DFT results

orthorhombic (Pca2_1) Hf0.5Zr0.5O2(001) ferroelectric capacitor with W(110) electrodes at zero bias, 8 cation planes thick, ordered alloy, bcc W strained to fit the film, single domain, polarization counted from cubic fluorite, with Ge in place of all the outermost cations at its top interface, polarized toward the top interface, at the interface that the polarization points toward / r2SCAN+rVV10 (remark: not checked against measurements; an interface reacted) / density of atomic contacts across the interface between film-side O and electrode-side W 16.4 per nm² / shortest O(film)–W(electrode) distance 2.02 Å / mean contact distance between the film's oxygen and the electrode's tungsten atoms 2.13 Å / density of atomic contacts across the interface between film-side Ge and electrode-side W 20.2 per nm² / shortest Ge(film)–W(electrode) distance 2.48 Å / mean contact distance between the film's germanium and the electrode's tungsten atoms 2.91 Å
orthorhombic (Pca2_1) ZrO2(001) ferroelectric capacitor with W(110) electrodes at zero bias, 8 cation planes thick, bcc W strained to fit the film, abrupt single-domain model, polarization counted from cubic fluorite, with 1/2 H added for each outermost cation at its top interface, polarized toward the top interface, at the interface that the polarization points away from / r2SCAN+rVV10 (remark: not checked against measurements) / density of atomic contacts across the interface between film-side O and electrode-side W 17.5 per nm² / shortest O(film)–W(electrode) distance 2.04 Å / mean contact distance between the film's oxygen and the electrode's tungsten atoms 2.15 Å / density of atomic contacts across the interface between film-side Zr and electrode-side W 28.8 per nm² / shortest Zr(film)–W(electrode) distance 2.98 Å / mean contact distance between the film's zirconium and the electrode's tungsten atoms 3.45 Å